Computed values

GaAlN2 (space group P3m1), +2.4% biaxial strain in the (0001) plane | RPBE | strain energy 15.65 meV/atom | avg. in-plane stress (+ = tension) 8.949 GPa
rock-salt strontium monoselenide (space group Fm-3m, no. 225), (001)-plane biaxial strain: +1.5% | PET-OMat-S (machine-learned potential) | strain energy 4.086 meV/atom | avg. in-plane stress (+ = tension) 1.355 GPa
face-centered cubic palladium, (001)-plane biaxial strain: -3% | MEAM (force field) | strain energy 14.77 meV/atom | avg. in-plane stress (+ = tension) -5.846 GPa
zinc-blende InP (space group F-43m), -1.5% uniaxial strain along [111], other dimensions held | GFN1-xTB (tight binding) | strain energy 2.098 meV/atom | uniaxial stress (tension positive) -1.705 GPa
rock-salt niobium(IV) carbide (space group Fm-3m, no. 225), (001)-plane biaxial strain: +1.6% | PET-OMat-S (machine-learned potential) | strain energy 11.08 meV/atom | avg. in-plane stress (+ = tension) 9.366 GPa
B2PSb (space group R3m), +3% biaxial strain in the (0001) plane | rev-vdW-DF2 | strain energy 23.97 meV/atom | avg. in-plane stress (+ = tension) 7.965 GPa
3R-silver indium oxide, +3.6% biaxial strain in (0001), no Poisson relaxation | PBEsol | strain energy 25.64 meV/atom | avg. in-plane stress (+ = tension) 7.489 GPa
Na2Te (space group Fm-3m), +1.6% uniaxial strain along [110], other dimensions held | PET-OMat-S (machine-learned potential) | strain energy 0.853 meV/atom | uniaxial stress (tension positive) 0.498 GPa
zinc-blende gallium(III) antimonide, (110)-plane biaxial strain: +1.5% | PBE | strain energy 4.084 meV/atom | avg. in-plane stress (+ = tension) 1.426 GPa
hexagonal lanthanum(III) oxide (space group P-3m1, no. 164), uniaxial [0001] strain of -1.2% | PET-MAD-S 1.6 (machine-learned potential) | strain energy 0.517 meV/atom | uniaxial stress (tension positive) -0.872 GPa
Ruddlesden-Popper dibarium stannate (space group I4/mmm, no. 139), uniaxial [001] strain of +1.6% | rigid-ion Morse (force field) | strain energy 1.950 meV/atom | uniaxial stress (tension positive) 2.341 GPa
BeZnSeTe (space group P3m1, no. 156), (0001)-plane biaxial strain: -0.5% | PET-OMat-S+D3(BJ) (machine-learned potential) | strain energy 0.513 meV/atom | avg. in-plane stress (+ = tension) -0.738 GPa
InAlP2 (space group P-4m2, no. 115), uniaxial [100] strain of -1.2% | PET-OMat-S (machine-learned potential) | strain energy 1.076 meV/atom | uniaxial stress (tension positive) -1.235 GPa
BN (space group F-43m), -3% uniaxial strain along [110] | GFN1-xTB (tight binding) | strain energy 15.05 meV/atom | uniaxial stress (tension positive) -27.91 GPa
Mg2SiO4 (space group Fd-3m), -0.8% biaxial strain in the (001) plane | PET-MAD-S 1.6 (machine-learned potential) | strain energy 1.408 meV/atom | avg. in-plane stress (+ = tension) -3.063 GPa
zinc-blende ZnSe (space group F-43m), +1% biaxial strain in the (001) plane | PBE | strain energy 0.997 meV/atom | avg. in-plane stress (+ = tension) 0.717 GPa